First-principles data

| compound | space group | functional | mean ε2 over 800–2500 nm (interband only, no Drude term) |
|---|---|---|---|
| orthorhombic Co1 Mn1 P1 | Pnma, #62 | r²SCAN | 32 |
| tetragonal In1 Li1 Pd2 | I4/mmm, #139 | r²SCAN | 23 |
| hexagonal Au1 La1 Pd1 Sn1 | P6$_{3}$mc, #186 | r²SCAN | 25 |
| tetragonal Ag1 Pd5 S1 | P4/mmm, #123 | r²SCAN | 42 |
| LaNiIrSn2 | P4/nmm | r²SCAN | 26 |
| tetragonal Ga2 Sb1 Zr5 | I4/mcm, #140 | r²SCAN | 33 |
| hexagonal As1 P2 Ru3 Sc3 | P-62m, #189 | r²SCAN | 15 |
| V3MoB4 | Pmm2 | r²SCAN | 34 |
| trigonal C2 Ga2 Mn1 Nb3 | P3m1, #156 | r²SCAN | 34 |
| tetragonal Pd1 Pt2 | I4/mmm, #139 | r²SCAN | 52 |
| monoclinic Ba2 Ge1 In3 | Cm, #8 | r²SCAN | 22 |
| monoclinic P1 Pd1 Sn1 | P2$_{1}$/c, #14 | r²SCAN | 28 |
| tetragonal Co1 Ru1 Sc1 Ta1 | P4mm, #99 | r²SCAN | 15 |
| tetragonal B1 Bi2 Sc4 | I4/mmm, #139 | r²SCAN | 18 |
| tetragonal Pt4 Si3 Ta1 Y2 | P-4m2, #115 | r²SCAN | 22 |
| PtIn7GeO8 | F-43m | r²SCAN | 0.26 |
| orthorhombic Hf1 Rh1 | Immm, #71 | r²SCAN | 32 |
| orthorhombic Ca1 S3 Sb1 | Pnma, #62 | r²SCAN | 8.2 |
| C14 WBe$_{2}$ | - | r²SCAN | 34 |
| tetragonal Au2 Pd5 Ti1 | I4/mmm, #139 | r²SCAN | 54 |
| Ba2RhPtIn6 | Immm | r²SCAN | 30 |
| hexagonal B1 Lu5 Si3 | P6$_{3}$/mcm, #193 | r²SCAN | 28 |
| hexagonal Bi2 Fe1 Gd6 | P-62m, #189 | r2SCAN+rVV10 | 21 |
| tetragonal Ge1 La1 Nb1 | P4/nmm, #129 | r²SCAN | 18 |